DFT results

We ran r2SCAN on W on Hf's site in monoclinic HfO2 (space group P21/c) (net spin 2 μB at charge -2 and 1 μB at charge -3, in a metastable form at charge -2) (remark: one charge is never the lowest (negative U); the same atoms are lower as another defect; from an extrapolated curve; such values missed their lab check) and found that its reorganisation energy λ for q = -3, starting at the q = -2 equilibrium geometry is 2.78 eV.